DFT results

## GaRh7 (Fm-3m, #225)
r²SCAN+rVV10 results
theoretical band gap: 0.0 eV